Calculated properties

Crystal, System, Method, Remark, Average high-frequency dielectric constant ε∞
"(Sc, Nb) co-doped monoclinic ZrO₂ (P21/c) with 6.25% Sc and 6.25% Nb on the cation sites", "stress-free, one quasi-random Zr28Sc2Nb2O64 cell", HSE06, not checked against measurements, 4.57
Si-substituted ZrO₂ with the tetragonal P42/nmc structure and an Si cation fraction of 18.8%, "stress-free, one quasi-random Zr26Si6O64 cell", PBEsol, "not checked against measurements; the tetragonal cell is distorted, and is tetragonal only on average", 5.15
tetragonal polymorph of HfO₂ (P42/nmc), "clamped to the polar phase's (011) plane at +3% biaxial strain, in its own lowest orientation", PBEsol, "not checked against measurements; the tetragonal cell is distorted, and is tetragonal only on average", 5.07
"tetragonal (P42/nmc) HfO₂ co-doped with Gd on 12.5% and Si on 6.25% of the cation sites, with compensating vacancies on 3.12% of the O sites", "stress-free, one quasi-random Hf26Gd4Si2O62 cell", r2SCAN+rVV10, "not checked against measurements; the tetragonal cell is distorted, and is tetragonal only on average", 4.54
"HfO₂ in the tetragonal P42/nmc structure with Y replacing 6.25% of the cations, charge-balanced by vacancies on 1.56% of the O sites", "stress-free, one quasi-random Hf30Y2O63 cell", PBEsol, not checked against measurements, 5.12
tetragonal (P42/nmc) HfO2 with Te on 12.5% of the cation sites, "stress-free, one quasi-random Hf28Te4O64 cell", r²SCAN, "not checked against measurements; the tetragonal cell is distorted, and is tetragonal only on average", 4.81
polar orthorhombic (Pca21) Hf₀.₅Zr₀.₅O₂ with La on 3.12% of the cation sites and F on 1.56% of the anion sites, "stress-free, one quasi-random Zr16Hf15LaO63F cell", HSE06, not checked against measurements, 4.52
"tetragonal (P42/nmc) Hf₀.₅Zr₀.₅O₂ co-doped with Gd on 6.25% and Ce on 3.12% of the cation sites, with compensating vacancies on 1.56% of the O sites", "stress-free, one quasi-random Zr15Hf14Gd2CeO63 cell", r²SCAN, "not checked against measurements; the tetragonal cell is distorted, and is tetragonal only on average", 4.93
Pca2₁ Hf₀.₅Zr₀.₅O₂ with 3.12% Ti on the cation sites, "stress-free, one quasi-random Zr16Hf15TiO64 cell", LDA, not checked against measurements, 5.41
tetragonal (P42/nmc) HfO2 with Si on 3.12% of the cation sites, "stress-free, one quasi-random Hf31SiO64 cell", r²SCAN, "not checked against measurements; the tetragonal cell is distorted, and is tetragonal only on average; the cell is held, and may deform if free", 4.58
"strontium-doped ZrO₂, monoclinic P21/c polymorph, 3.12% cation-site substitution, 1.56% of O sites vacant as compensation", "stress-free, one quasi-random Zr31SrO63 cell", r²SCAN, not checked against measurements, 4.79
Sb-substituted polar orthorhombic Hf₀.₅Zr₀.₅O₂ with Sb on 18.8% of cation sites and 4.69% of the O sites vacant to compensate it, "stress-free, one quasi-random Hf13Zr13Sb6O61 cell", r2SCAN+rVV10, not checked against measurements, 5.17
tetragonal (P42/nmc) ZrO2 with Ta on 3.12% of the cation sites and N on 1.56% of the anion sites, "stress-free, one quasi-random Zr31TaO63N cell", r2SCAN+rVV10, not checked against measurements, 5.17
"ZrO₂ in the tetragonal P42/nmc structure with Dy replacing 6.25% of the cations, charge-balanced by vacancies on 1.56% of the O sites", "stress-free, one quasi-random Zr30Dy2O63 cell", LDA, not checked against measurements, 5.53
"barium-doped Hf₀.₅Zr₀.₅O₂, monoclinic P21/c polymorph, 9.38% cation-site substitution, 4.69% of O sites vacant as compensation", "stress-free, one quasi-random Zr15Hf14Ba3O61 cell", r²SCAN, not checked against measurements, 4.62
"yttrium-doped monoclinic HfO₂ (P21/c) with a dopant cation fraction of 12.5%, compensating oxygen vacancies at a site fraction of 3.12% and the dopants filling neighboring cation planes one by one along the polar phase's c direction", "stress-free, Hf28Y4O62 cell", LDA, not checked against measurements, 4.86
"(Gd, Ta) co-doped monoclinic ZrO₂ (P21/c) with 12.5% Gd and 12.5% Ta on the cation sites", "stress-free, one quasi-random Zr24Gd4Ta4O64 cell", r2SCAN+rVV10, not checked against measurements, 4.92
"ZrO₂ in the tetragonal P42/nmc structure with In replacing 6.25% of the cations, charge-balanced by vacancies on 1.56% of the O sites", "stress-free, one quasi-random Zr30In2O63 cell", PBEsol, not checked against measurements, 5.54
polar orthorhombic (Pca21) ZrO2 with Sb on 6.25% of the cation sites and compensating vacancies on 1.56% of the O sites, "stress-free, one quasi-random Zr30Sb2O63 cell", PBEsol, not checked against measurements, 5.67
"ZrO₂ in the tetragonal P42/nmc structure with Yb replacing 12.5% of the cations, charge-balanced by vacancies on 3.12% of the O sites", "stress-free, one quasi-random Zr28Yb4O62 cell", LDA, not checked against measurements, 5.42
Ti-substituted HfO₂ with the tetragonal P42/nmc structure and an Ti cation fraction of 12.5%, "clamped to the polar phase's (111) plane at -2% biaxial strain, in its own lowest orientation, one quasi-random Hf28Ti4O64 cell", LDA, "not checked against measurements; the tetragonal cell is distorted, and is tetragonal only on average", 5.39
Pca2₁ Hf₀.₅Zr₀.₅O₂ with 3.12% Ce on the cation sites, "stress-free, one quasi-random Zr16Hf15CeO64 cell", PBEsol, not checked against measurements, 5.42
orthorhombic Pca2_1 ZrO₂ with Y and Sc on 3.12% and 3.12% of the cation sites and compensating V_O on 1.56% of the O sites, "stress-free, one quasi-random Zr30YScO63 cell", PBEsol, not checked against measurements, 5.43
"monoclinic (P21/c) HfO2 with Y on 12.5% of the cation sites, Si on 6.25% of the cation sites and compensating vacancies on 3.12% of the O sites", "stress-free, one quasi-random Hf26Y4Si2O62 cell", PBEsol, not checked against measurements, 4.68
"HfO₂ in the tetragonal P42/nmc structure with Sc replacing 6.25% of the cations, charge-balanced by vacancies on 1.56% of the O sites", "clamped to the polar phase's (001) plane at -3% biaxial strain, in its own lowest orientation, one quasi-random Hf30Sc2O63 cell", LDA, not checked against measurements, 5.21
polar orthorhombic ZrO₂ (space group Pca2_1) with 3.12% of the cations replaced by La and 3.12% by Nb, "stress-free, one quasi-random Zr30LaNbO64 cell", LDA, not checked against measurements, 5.54
"HfO₂:Al,Ge (P21/c monoclinic), Al on 12.5% and Ge on 6.25% of cation sites, compensating vacancies on 3.12% of O sites", "stress-free, one quasi-random Hf26Al4Ge2O62 cell", LDA, not checked against measurements, 4.72
monoclinic P21/c ZrO₂ doped with 12.5% Te on the cation sites, "stress-free, one quasi-random Zr28Te4O64 cell", r2SCAN+rVV10, not checked against measurements, 5.12
tetragonal (P42/nmc) ZrO2 with Ga on 6.25% of the cation sites and compensating vacancies on 1.56% of the O sites, "clamped to the polar phase's (111) plane at +3% biaxial strain, in its own lowest orientation, one quasi-random Zr30Ga2O63 cell", PBEsol, "not checked against measurements; the tetragonal cell is distorted, and is tetragonal only on average", 5.39
monoclinic (P21/c) Hf0.5Zr0.5O2 with Mn on 3.12% of the cation sites and compensating vacancies on 1.56% of the O sites, "stress-free, one quasi-random Zr16Hf15MnO63 cell", LDA, not checked against measurements, 5.16
"Pca2₁ ZrO₂ with 6.25% La on cation sites and compensating vacancies on 1.56% of O sites, dopants filling adjacent cation planes perpendicular to the b axis in turn", "stress-free, Zr30La2O63 cell", r²SCAN, not checked against measurements, 4.98
"ytterbium-doped ZrO₂, monoclinic P21/c polymorph, 18.8% cation-site substitution, 4.69% of O sites vacant as compensation", "stress-free, one quasi-random Zr26Yb6O61 cell", LDA, not checked against measurements; the monoclinic phase is strongly distorted, 5.03